Calculated properties

We ran a tunnelling model on r2SCAN (VASP, relaxed, force limit: 0.01) on substitutional S at the Ge site with 5 Ti and 1 Ge neighbours (site 15) on the amorphous side of the a-Ti₀.₅₀(Si,Ge)0.50/Si₀.₅Ge₀.₅ interface (wide sample 7) and found that its log10 of the contact resistivity in Ω cm² is -8.74.

We ran a tunnelling model on HSE06 + spin-orbit coupling on B substituting for Si on the film side of the interface between Si and amorphous Ti₀.₅₀Si₀.₅₀ (sample 3, site 2, coordinated by 4 Ti and 4 Si) and found that its log10 of the contact resistivity in Ω cm² is -7.95.

We ran a tunnelling model on r2SCAN (VASP, relaxed) on Ga for Ge in plane 2 (site 5, with 3 Ge and 1 Si as neighbours) at a contact of amorphous Ti0.50(Si,Ge)0.50 on Si0.5Ge0.5, wide sample 9 and found that its log10 of the contact resistivity in Ω cm² is -9.21.

When an amorphous Ti₀.₃₃(Si,Ge)0.67 contact on Si₀.₅Ge₀.₅ (sample 3) with the Ge atom at site 3 of layer 1 (coordinated to 2 Ti, 1 Ge and 2 Si) replaced by Al is calculated with a tunnelling model on r2SCAN (our DFT code, unrelaxed), the log10 of the contact resistivity in Ω cm² is -9.22.

When P substituting for Si in atomic plane 4 of the interface between amorphous Ti₀.₆₂(Si,Ge)0.38 and Si₀.₅Ge₀.₅ (site 1, coordinated by 2 Ge and 2 Si, sample 1) is calculated with a tunnelling model on HSE06 + spin-orbit coupling, the log10 of the contact resistivity in Ω cm² is -9.40.

When As_Si in the film at the a-Ti₀.₅₀(Si,Ge)0.50/Si₀.₅Ge₀.₅ interface (sample 7, site 8, neighbors: 3 Ti, 1 Ge, 1 Si) is calculated with a tunnelling model on r2SCAN (VASP, relaxed), the log10 of the contact resistivity in Ω cm² is -9.08.

When substitutional Se at the Ge site with 5 Ti and 1 Ge neighbours (site 1) on the amorphous side of the a-Ti₀.₅₀(Si,Ge)0.50/Si₀.₅Ge₀.₅ interface (wide sample 3) is calculated with a tunnelling model on r2SCAN (VASP, unrelaxed), the log10 of the contact resistivity in Ω cm² is -9.02.

We ran a tunnelling model on r2SCAN (VASP, relaxed, spin orbit: False) on In-doped a-Mo₀.₃₃Si₀.₆₇/Si contact sample 1 (dopant on Si site 3, layer 2, coordination: 1 Mo + 4 Si) and found that its log10 of the contact resistivity in Ω cm² is -9.07.